Relaxed structures from a DFT study of TiCp2Cl2 adsorbed on bare Cu(111)

They can include metastable forms and reference structures, such as a clean host or a free molecule. Learned potentials proposed many of the starting structures, and made any amorphous part.

A slab (C10Cl2Cu64H10Ti), relaxed in r2SCAN+rVV10 with the first 32 atoms held:
87
Lattice="10.07 0 0 -5.035 8.7209 0 0 0 27" pbc="T T F"
Cu 0 1.454 5
Cu 2.518 1.454 5
Cu 5.035 1.454 5
Cu 7.553 1.454 5
Cu -1.259 3.634 5
Cu 1.259 3.634 5
Cu 3.776 3.634 5
Cu 6.294 3.634 5
Cu -2.518 5.814 5
Cu 0 5.814 5
Cu 2.518 5.814 5
Cu 5.035 5.814 5
Cu -3.776 7.994 5
Cu -1.259 7.994 5
Cu 1.259 7.994 5
Cu 3.776 7.994 5
Cu 1.259 0.727 7.056
Cu 3.776 0.727 7.056
Cu 6.294 0.727 7.056
Cu 8.811 0.727 7.056
Cu 0 2.907 7.056
Cu 2.518 2.907 7.056
Cu 5.035 2.907 7.056
Cu 7.553 2.907 7.056
Cu -1.259 5.087 7.056
Cu 1.259 5.087 7.056
Cu 3.776 5.087 7.056
Cu 6.294 5.087 7.056
Cu -2.518 7.267 7.056
Cu 0 7.267 7.056
Cu 2.518 7.267 7.056
Cu 5.035 7.267 7.056
Cu 2.486 0.029 9.109
Cu 4.997 0.02 9.092
Cu 7.518 0.02 9.087
Cu 10.034 0.025 9.093
Cu 1.233 2.194 9.114
Cu 3.74 2.206 9.125
Cu 6.25 2.203 9.113
Cu 8.778 2.202 9.089
Cu -0.039 4.378 9.085
Cu 2.489 4.378 9.103
Cu 5.004 4.382 9.107
Cu 7.509 4.373 9.108
Cu -1.293 6.561 9.088
Cu 1.217 6.559 9.084
Cu 3.74 6.563 9.096
Cu 6.26 6.558 9.093
Cu 5.011 1.449 11.122
Cu -0.056 1.484 11.131
Cu 7.522 1.47 11.122
Cu -1.297 3.656 11.134
Cu 1.196 3.674 11.12
Cu 3.715 3.698 11.137
Cu -2.556 5.842 11.112
Cu -0.044 5.832 11.129
Cu 2.453 5.863 11.111
Cu 4.99 5.89 11.111
Cu -3.833 8.024 11.112
Cu -1.298 7.979 11.112
Cu 1.23 8.008 11.116
Cu 3.727 8.034 11.136
Cu 2.453 1.491 11.174
Cu 6.271 3.653 11.162
Cl 3.55 0.999 13.328
Cl 4.927 4.106 13.298
H 6.63 1.333 13.895
H 2.238 4.81 13.915
H 1.185 2.377 14.069
C 2.285 4.16 14.778
C 6.258 1.579 14.881
C 1.727 2.875 14.86
Ti 4.13 2.616 15.045
H 7.016 3.646 15.184
H 0.074 8.48 15.446
C 6.458 2.803 15.56
C 5.449 0.751 15.698
C 2.965 4.428 15.993
C 2.058 2.326 16.123
H 3.505 5.332 16.231
H 1.782 1.345 16.479
C 5.744 2.751 16.772
C 2.791 3.306 16.837
C 5.123 1.474 16.86
H 5.677 3.544 17.502
H 4.502 1.123 17.67
H 3.167 3.207 17.842

A slab (C10Cl2Cu64H10Ti), relaxed in r2SCAN+rVV10 with the first 32 atoms held:
87
Lattice="10.07 0 0 -5.035 8.7209 0 0 0 27" pbc="T T F"
Cu 0 1.454 5
Cu 2.518 1.454 5
Cu 5.035 1.454 5
Cu 7.553 1.454 5
Cu -1.259 3.634 5
Cu 1.259 3.634 5
Cu 3.776 3.634 5
Cu 6.294 3.634 5
Cu -2.518 5.814 5
Cu 0 5.814 5
Cu 2.518 5.814 5
Cu 5.035 5.814 5
Cu -3.776 7.994 5
Cu -1.259 7.994 5
Cu 1.259 7.994 5
Cu 3.776 7.994 5
Cu 1.259 0.727 7.056
Cu 3.776 0.727 7.056
Cu 6.294 0.727 7.056
Cu 8.811 0.727 7.056
Cu 0 2.907 7.056
Cu 2.518 2.907 7.056
Cu 5.035 2.907 7.056
Cu 7.553 2.907 7.056
Cu -1.259 5.087 7.056
Cu 1.259 5.087 7.056
Cu 3.776 5.087 7.056
Cu 6.294 5.087 7.056
Cu -2.518 7.267 7.056
Cu 0 7.267 7.056
Cu 2.518 7.267 7.056
Cu 5.035 7.267 7.056
Cu 2.483 0.02 9.093
Cu 5.002 0.016 9.121
Cu 7.513 0.018 9.102
Cu 10.034 0.027 9.083
Cu 1.219 2.2 9.088
Cu 3.745 2.189 9.105
Cu 6.248 2.197 9.112
Cu 8.774 2.204 9.085
Cu -0.04 4.393 9.107
Cu 2.48 4.378 9.089
Cu 5.003 4.38 9.095
Cu 7.517 4.379 9.089
Cu -1.288 6.568 9.119
Cu 1.223 6.557 9.103
Cu 3.742 6.563 9.096
Cu 6.259 6.559 9.088
Cu -0.058 1.481 11.129
Cu 2.429 1.498 11.109
Cu 7.522 1.485 11.122
Cu -1.314 3.654 11.126
Cu 1.209 3.651 11.11
Cu 3.737 3.664 11.113
Cu 6.252 3.662 11.134
Cu -2.583 5.829 11.117
Cu 2.514 5.815 11.108
Cu 4.999 5.835 11.136
Cu -3.848 8.01 11.108
Cu -1.348 8.019 11.133
Cu 1.257 8.015 11.128
Cu 3.752 8.024 11.119
Cu 5.01 1.49 11.165
Cu -0.06 5.823 11.165
Cl 3.939 0.633 13.287
Cl 0.935 6.628 13.297
H -1.692 5.503 13.789
H 6.899 1.132 13.908
H -3.17 7.674 14.172
C -1.729 6.084 14.7
C 6.636 0.746 14.885
C -2.511 7.231 14.904
Ti -0.189 7.913 15.033
H 2.879 7.66 15.054
C 2.134 8.308 15.489
H 5.068 2.171 15.574
C 5.662 1.29 15.761
C -0.96 5.855 15.871
H -0.254 5.051 16.014
C -2.229 7.737 16.195
H -2.665 8.621 16.637
C 1.469 8.106 16.713
C -1.295 6.861 16.805
C 5.58 0.451 16.889
H 1.634 7.287 17.396
H 4.919 0.586 17.73
H -0.897 6.955 17.803
